When the reaction Si-H* + InMe2(dmp) → Si-InMe(dmp)* + CH4 (ligand exchange on a hydrogen-ended surface; dmp = 3-dimethylaminopropyl) on Si(100)-(2×1) with a monolayer of hydrogen (one H on every dimerized Si) (cell area 1.18 nm²) is calculated with r2SCAN+rVV10 (remark: its k-points omit Γ, so the gap may be too wide), the highest occupied level of the slab (before the step, relative to vacuum) is -5.26 eV, the lowest unoccupied level of the slab (before the step, relative to vacuum) is -3.56 eV and the highest occupied level of the slab (after the step, with any gaseous product gone, relative to vacuum) is -4.37 eV.

We ran r²SCAN on a complex of N on the C site and a C vacancy (N$_{\mathrm{C}}$–V$_{\mathrm{C}}$) in 4H-SiC (hexagonal and quasi-cubic C sites, net spin 0 μB at charge +1 and 1 μB at charge 0, metastable configuration at charge 0) (remark: this method missed its lab check) and found that its transition level above valence band (+1/0) is 1.74 eV and its transition level below conduction band (+1/0) is 0.87 eV.

When a vacancy on Sb's site in AlSb (F-43m) (charge +1, no free-carrier scattering, 1e20 defects/cm³) is calculated with PBEsol (partly with r2SCAN force constants) + T-matrix and Boltzmann transport (remark: the same calculation in r2SCAN missed its lab check on dopants that give free carriers; the defect's scattering is probably a little low; a lower structure may have been missed; this charge state may not be the stable one; rough, as an atom is too loosely held to be harmonic), the lattice thermal conductivity at 200 K is 13.5 W/(m K), the lattice thermal conductivity at 400 K is 8.59 W/(m K) and the lattice thermal conductivity at 600 K is 6.51 W/(m K).

When the conversion of adsorbed CH3CH2C(O)CHCCCH and adsorbed oxygen into adsorbed CH2CH2C(O)CHCCCH and adsorbed OH on Ir(100) is calculated with rev-vdW-DF2 (remark: a lower path, on which other bonds change too, may exist), the C-H distance in the transition state (breaking bond) is 1.41 Å, the H-O distance in the transition state (forming bond) is 1.36 Å, the magnitude of the transition state's imaginary frequency (rigid slab) is 1522 cm-1, the net Bader charge on the adsorbate in the transition state is -1.41 e and the zero-point correction to the forward barrier is -0.14 eV.

When Ga migration by the vacancy mechanism in HfC (Fm-3m) (on Hf's site, paired with a vacancy of Hf) is calculated with r²SCAN (remark: not checked against measurements; a lower resting form isn't counted; a lower path may be missing; activation energies built on it missed their lab check), the migration barrier (in all three dimensions) is 4.66 eV and the top of the highest hop in which the guest moves (above the lowest guest-vacancy pair) is 2.27 eV.

When vacancy-mediated migration of K in cubic TiN (Fm$\bar{3}$m) (occupying the Ti lattice site, associated with a missing Ti atom) is calculated with RPBE on r2SCAN geometries (remark: not checked against measurements; activation energies built on it missed their lab check), the migration barrier (in all three dimensions) is 3.21 eV and the top of the highest hop in which the guest moves (above the lowest guest-vacancy pair) is 1.87 eV.

We ran RPBE ΔSCF on r2SCAN+rVV10 geometries on a C atom (in C6H7; bonded to 3 C, and to Al of the surface) of reacted Pt(MeCp)Me3 (split into C3H9Pt (on Al) and C6H7 (on Al)) on clean (111) surface of aluminum (coverage = 0.91/nm2) (remark: its lab check passed, but had no case like this; other products may be lower; a charge-transfer final state, so the main line may lie higher) and found that its core-level C 1s binding energy (from the Fermi level, calibrated to one measured line) is 285.07 eV.

We ran r2SCAN+rVV10 on one B atom on defective freestanding ML 1H-WS$_2$ (single S vacancy in the top plane) (landed via the lower side) (remark: bonds of the sheet break open) and found that its height above the sheet's mid-plane is -1.45 Å, its Bader charge of B is 1.11 e, its magnetic moment in the PAW sphere of B is 0.02 μB, its shortest distance from the guest B to the sheet's S is 1.84 Å, its shortest distance from the guest B to the sheet's W is 2.06 Å and its largest displacement of an atom of the sheet is 0.64 Å.

We ran PBEsol ΔSCF on r2SCAN+rVV10 geometries on a C atom (in a molecule with no bond to the surface; bonded to 3 H and C) of intact adsorbed BuNH2 on silylated SiO$_2$ (α-cristobalite, (101) face) with 2.4 –OSi(CH₃)₃ and 2.4 residual OH per nm² (coverage = 0.61/nm2) (remark: its lab check passed, but had no case like this; one of several forms of this termination) and found that its core-level C 1s binding energy (from the vacuum level of the adsorbate-free surface, calibrated to one measured line) is 290.05 eV.

We ran PBEsol + non-self-consistent spin-orbit coupling on rescaled r2SCAN geometries on a free-standing 1.3 nm thick (0001) film of TaN (P-6m2) (9 atomic layers, both faces Ta-terminated, with 6.7 F atoms/nm² adsorbed in an ordered layer on the top face) (remark: a slightly lower magnetic state may exist) and found that its density of states at the Fermi level (per atom of the conductor) is 0.205 states/(eV atom).

We ran rev-vdW-DF2 on the reaction Al(N(CH3)2)* → Al* + N(CH3)2* on Al/Rh-terminated RhAl(110) precovered with 4.0 Cl per nm² (1.01 nm² cell) (remark: this method puts whole depositions too far uphill; the layer rearranges into a higher form than its reference, and a lower one may exist; an adsorbed state may be short-lived) and found that its reaction energy (each species adsorbed separately) is 1.31 eV.

We ran RPBE on a complex of Be on the B site and the H interstitial (Be$_{\mathrm{B}}$–H$_{\mathrm{i}}$) in hexagonal BN (at the measured lattice, charge 0, Cs symmetry, local vibrational mode: the only one, mainly a stretch of N-H) and found that its harmonic wavenumber is 3254 cm-1.

When antipolar orthorhombic (Pbca) HfO2 with Ce on 12.5% of the cation sites (clamped to the polar phase's (001) plane at +2% biaxial strain, in its own lowest orientation, one quasi-random Hf28Ce4O64 cell) is calculated with r2SCAN+rVV10, the volume per cation site is 34.59 Å³ and the mean in-plane stress (positive if tensile) is 7.3 GPa.

When SiH$_3$N(CH$_3$)$_2$* on Si-terminated Mo$_3$Si(110) precovered with 8.9 Si*/nm² (supercell area of 1.35 nm²) is calculated with rev-vdW-DF2, the shortest bond from adsorbate N to surface Si is 1.97 Å, the longest C-N bond length within the adsorbate is 1.50 Å, the N-Si bond length within the adsorbate is 1.86 Å and the longest Si-H bond length within the adsorbate is 1.49 Å.

When Nb on W's site next to a vacancy of Se in 2H-WSe2 (P63/mmc) (2H polytype, at the measured lattice, charge -1, atom: Nb with 5 Se at 2.54 to 2.57 Å and 4 W at 3.11 to 3.27 Å, part of the defect) is calculated with HSE06 ΔSCF on r2SCAN geometries (remark: such values missed their lab check, which had only other elements), the core-level Nb 3d binding-energy shift (relative to Nb on W's site at charge -1) is 0.10 eV.

When the second intermediate on the aqueous OH⁻ pathway for breaking the Si-Si bond of the SiH$_2$(SiH$_3$)-SiH$_3$ silicon cluster (2 further explicit waters, etchant at 1 mol/L, associative path; at this point: with the bond broken and a new group on the center) is calculated with ωB97M-V/SMD//B3LYP-D4, the Si-Si Wiberg bond order (bond to the leaving group) is 0.03, the intrinsic atomic orbital charge on the central Si is 0.84 e, the intrinsic atomic orbital charge on the leaving Si is -0.25 e and the Si-O Wiberg bond order (new bond) is 0.75.

When a complex of F on the O site and F on the O site (F$_{\mathrm{O}}$–F$_{\mathrm{O}}$) in rutile (TiO$_2$) (charge +1, spin 1/2, about C1 symmetry, nucleus: Ti with 6 O at 1.86 to 2.03 Å, 2.87 Å from the atom with the most spin) is calculated with r2SCAN on HSE06 geometries (remark: not checked against measurements; this charge is never the stable one), the quadrupole coupling eQVzz/h of ⁴⁷Ti is 24.4 MHz.

We ran r²SCAN on the 12 Zn atoms in amorphous In-Zn mixed oxide with a molar In-to-Zn ratio of 5:1 (melt-quench model no. 4, without defects) (remark: not checked against measurements; a learned potential made the glass) and found that its standard deviation over atoms of the initial-state Zn 1s shift is 0.33 eV, its lowest initial-state Zn 1s binding-energy shift (relative to their mean) is -0.45 eV and its highest initial-state Zn 1s binding-energy shift (relative to their mean) is 0.53 eV.

When gaseous GeMe2(NH2) (name: amidodimethylgermanium) is calculated with G0W0@ωB97X-D3(BJ)//ωB97X-D3(BJ) (remark: not checked against measurements), the binding energy of occupied level 1 (counted from the highest, with levels of like energy grouped) is 7.2 eV, the binding energy of occupied level 2 (counted from the highest, with levels of like energy grouped) is 9.8 eV, the binding energy of occupied level 3 (counted from the highest, with levels of like energy grouped) is 10.5 eV, the binding energy of occupied level 4 (counted from the highest, with levels of like energy grouped) is 10.6 eV, the binding energy of occupied level 5 (counted from the highest, with levels of like energy grouped) is 10.9 eV and the binding energy of occupied level 6 (counted from the highest, with levels of like energy grouped) is 11.9 eV.

When the reaction Al(acac)I* → Al(acac)* + I* on Al-terminated Ni2Al3(10-11) (acac: acetylacetonate) is calculated with r2SCAN+rVV10//rev-vdW-DF2 (remark: this method puts whole depositions too far uphill), the reaction energy (each species adsorbed separately) is 0.24 eV.

We ran r²SCAN on a complex of Sc on the Zr site and Sc on the Zr site (Sc$_{\mathrm{Zr}}$–Sc$_{\mathrm{Zr}}$) in m-ZrO$_2$ (net charge 0 e) (remark: such values missed their lab check, which had only other elements) and found that its initial-state Zr 3d binding-energy shift from the perfect crystal (one atom 3.5 Å from the defect's centre) is 0.22 eV and its initial-state Zr 3d binding-energy shift from the perfect crystal (one atom 5.4 Å from the defect's centre) is -0.03 eV.

We ran r2SCAN+rVV10 on a parallel bilayer of MgBr2 on GaSe midway between AbbA BcA and AbbA CaB stacking (sites lettered from the bottom, anions in capitals, strained to a common lattice) (remark: not checked against measurements) and found that its energy relative to AbbA BcA stacking is 11.99 meV per unit cell, its interlayer spacing between the facing atomic planes is 3.439 Å and its electrostatic potential step (vacuum above minus below) is 90.1 mV.

We ran LC-ωPBE-D3(BJ)/SMD//B3LYP-D4 on the aqueous cleavage of the Si-N bond of Si(NH2)(OH)2-NHSiH3 (a cluster model of silicon nitride) by HF with H3PO4 (3 further explicit waters, etchant at 1 mol/L, its parts already together, an alternative to the lowest path found, associative path) (remark: this method missed its lab check; rough, as a constrained structure stands in for a saddle; ωB97M-V's Si-N barriers are far below those from measured etch rates) and found that its Gibbs energy barrier at 25 °C (largest rise from the reactants or any minimum reached first) is 29.4 kJ/mol.

When the reaction Ni(CH2CHCH2)(Cp)* → Ni(CH2CHCH2)* + (Cp)* on Ni/Si-terminated NiSi(111) precovered with 4.3 I per nm² (supercell area of 1.16 nm²) is calculated with harmonic transition-state theory on optB88-vdW//rev-vdW-DF2 (remark: the same calculation in rev-vdW-DF2 missed its lab check on clean surfaces' barriers; the layer rearranges into a higher form than its reference, and a lower one may exist; DFT didn't follow the whole path; may be too fast, as any rise to the separated fragments isn't counted), the log10 of the forward rate constant in s⁻¹ (200 °C) is 6.7, the log10 of the forward rate constant in s⁻¹ (300 °C) is 7.8 and the log10 of the forward rate constant in s⁻¹ (400 °C) is 8.6.